Simulation summary

Crystal & Symmetry & Case & Method & Result \\
\hline
K$_2$SnAs$_2$ & Ibam, no. 72 & +0.8% strain applied along the [010] axis & r2SCAN & calculated lowest direct band-gap energy E$_{dir}$ 1.388 eV \\
CdIrF$_6$ & R-3, no. 148 & - & HSE06 & highest spin moment of any atom 0.632 μ_B \\